Computed values

We ran DFT (r2SCAN) on AgGaPd$_6$ in P4/mmm and found that its permittivity at 633 nm (ε1) is -9.3 and its permittivity at 633 nm (ε2) is 18.

When Ni2InSe3 in P-3m1 is calculated with DFT (r2SCAN), the mean Bader basin volume (Ni) is 11.9 Å³, the mean Bader basin volume (In) is 20.4 Å³ and the mean Bader basin volume (Se) is 23.3 Å³.

When Ho3Rh9Sn3Si2 in P-62m is calculated with DFT (r2SCAN), the states at the Fermi level is 0.18 per eV per atom.

We ran r2SCAN+rVV10 on C14H12ClNO2S in P-1 and found that its mean Bader basin volume (C) is 10.1 Å³, its mean Bader basin volume (H) is 5.6 Å³, its mean Bader basin volume (O) is 16.6 Å³, its mean Bader basin volume (N) is 13.5 Å³, its mean Bader basin volume (S) is 25.3 Å³ and its mean Bader basin volume (Cl) is 31.0 Å³.

When Au$_2$CuZn in I4/mmm is calculated with DFT (r2SCAN), the interband ε2 (0.5 eV) is 28, the interband ε2 (0.75 eV) is 15, the interband ε2 (1 eV) is 4.6, the interband ε2 (1.25 eV) is 2.1, the interband ε2 (1.5 eV) is 1.2 and the interband ε2 (2 eV) is 0.84.

We ran DFT (r2SCAN) on NiPt$_2$Zn in Cmmm and found that its shear modulus is 83.6 GPa, its Young's modulus is 222 GPa, its Poisson ratio is 0.33, its density is 15.7 g/cm³, its hydrostatic bulk modulus is 213 GPa and its universal anisotropy index is 0.87.

When Ti3W(PO4)6 in R3 is calculated with DFT (r2SCAN), the shear modulus is 43.4 GPa, the Young's modulus is 106 GPa, the Poisson ratio is 0.22, the density is 3.25 g/cm³, the hydrostatic bulk modulus is 61.1 GPa and the universal anisotropy index is 1.5.

We ran DFT (r2SCAN) on Ir$_4$NiRh$_4$ in I4/mmm (remark: metallic, and in good metals electrons carry most of the heat) and found that its bulk over shear modulus is 1.77, its longitudinal sound speed is 5.70 km/s, its transverse sound speed is 3.24 km/s, its mean sound speed is 3.60 km/s, its Debye temperature is 449 K and its minimum lattice thermal conductivity is 1.2 W/(m K).

When Li3Pd3Zn2 in R3m is calculated with DFT (r2SCAN), the permittivity at 633 nm (ε1) is -8.9 and the permittivity at 633 nm (ε2) is 11.

We ran DFT (r2SCAN) on O$_6$ReSb in P2$_1$/m and found that its energy above hull is 40 meV/atom, its cohesive energy is 4.89 eV/atom, its density is 6.82 g/cm³ and its formation energy with spin-orbit coupling is -1.487 eV/atom.

When ScCrN2 in R-3m is calculated with DFT (r2SCAN), the mean Bader charge (Sc) is 1.86 e, the mean Bader charge (Cr) is 1.59 e and the mean Bader charge (N) is -1.73 e.

We ran DFT (r2SCAN) on Rh2PtBi4 in Fdd2 and found that its formation energy is -0.18 eV/atom.

When Mo$_2$Nb$_5$W$_5$ in C2/m is calculated with DFT (r2SCAN), the elastic constant (C46) is 1.0 GPa.

When K$_2$PbTe$_4$Zr in P2/m is calculated with r2SCAN+rVV10, the nearest neighbours (Zr–Te) is 2.91 Å, the nearest neighbours (Pb–Te) is 3.18 Å and the nearest neighbours (K–Te) is 3.39 Å.

We ran DFT (r2SCAN) on MgO$_6$PtSb in P-31c and found that its elastic constant (C11) is 297 GPa, its elastic constant (C12) is 134 GPa, its elastic constant (C13) is 81.3 GPa, its elastic constant (C33) is 146 GPa, its elastic constant (C44) is 61.8 GPa and its elastic constant (C15) is -14.3 GPa.

We ran DFT (r2SCAN) on IK$_2$O$_6$Sc in R-3m and found that its formation energy is -1.80 eV/atom.